BLYP run on Zr3Te2S (space group R32), (0001) plane strained biaxially by +1.6% (remark: without LO-TO splitting) finished: maximum zone-center phonon frequency (no LO-TO splitting) = 221 cm⁻¹